First-principles data

| crystal | space group | case | observed | theory | result |
|---|---|---|---|---|---|
| ordered HfSe1.5Te0.5 | #156 | neutral selenium-site vacancy (site 3 of 3), periodic cell with 24 atoms | - | PBE+D3(BJ) | mean outward shift of the defect site's first shell of neighbours 0.028 Å; largest shift of a host atom 0.030 Å |
| W(311) surface | #229 | 4.8 Å thick film | - | PBE | density of states within about 0.2 eV of the Fermi level 0.947 states/eV per atom |
| SnO2(0001) surface | #152 | 10.4 Å thick film | bulk SnO2 (P42/mnm): band gap = 3.6 eV (bulk) | r2SCAN | computed band gap 2.21 eV |
| Zr2SnPtSe8 | - | free-standing 2D crystal | - | PBE | ionization potential 5.39 eV |